| Crystal | Symmetry | Case | Functional | Result |
|---|---|---|---|---|
| Co2Ni2Cu | R3m | +1.5% biaxial strain in the (0001) plane | DFT (PBEsol) | density of states N(E) averaged over approximately EF ± 0.2 eV 1.078 states/eV per atom; spin polarization ratio near the Fermi energy -69.02 %; maximum local spin moment 1.598 μB |
| 1T-TaSe2 | P-3m1 | - | r2SCAN+rVV10 | density of states N(E) averaged over approximately EF ± 0.2 eV 0.518 states/eV per atom; average vF 5.202 10⁵ m/s |
| Hf4Ta3 | Imm2 | - | DFT (LDA) | volume per atom 19.2 Å³/atom |
| GeSi4C5 | P3m1 | - | PET-OMat-S (machine-learned potential) | Hill-averaged shear modulus GH 174.3 GPa; Young's modulus (Voigt–Reuss–Hill average) 405.2 GPa; elastic stiffness constant C11 459.5 GPa; elastic stiffness constant C12 91.61 GPa; elastic stiffness constant C13 48.51 GPa; elastic stiffness constant C33 502.2 GPa |